compound	symmetry	functional	remark	ΔE_f [eV atom⁻¹]
monoclinic Pb2SrO2I2	C2/m	vdW-DF-cx	-	-1.67
CdZn5S4Te2	Cm	PBEsol+D3	doubtful: it includes the strain energy of another functional's geometry	-0.52
LuSc3N4	P4/mmm	PET-OMAD-S (machine-learned potential)	-	-1.96
tetragonal Co2SrGeP	I4mm	HSE06 hybrid DFT	doubtful: it includes the strain energy of another functional's geometry	-0.42
Ti2RhN	R-3m	HSE06 hybrid DFT	-	-1.31
LiAgGa2Se4	I-4	PBEsol+D3(BJ)	doubtful: it includes the strain energy of another functional's geometry	-0.59
hexagonal Zn2Pt3Sr	P6/mmm	rMS-RPBEl	doubtful: it includes the strain energy of another functional's geometry	-0.72
rhombohedral AlTi2C	R-3m	HSE06 hybrid DFT	-	-0.80
trigonal SnMoW2C4	P3m1	AM05	-	0.57
orthorhombic RhIrLa	Imma	OFR2	doubtful: it includes the strain energy of another functional's geometry	-0.74
orthorhombic AlV2	Cmcm	PET-MAD-S 1.6 (machine-learned potential)	-	-0.19
monoclinic Ga2Cs2As2O	C2/m	HSE06 hybrid DFT	-	-0.90
rhombohedral In2Ga3As4Sb	R3m	DFT-LDA	-	-0.19
wurtzite-derived Mg2SbN3	-	DFT-LDA	-	-0.65
trigonal Ru5WN3	P3m1	MACE-MPA-0 (machine-learned potential)	-	0.32
monoclinic Li4SO3H4	Pm	PBEsol+D3(BJ)	-	-1.47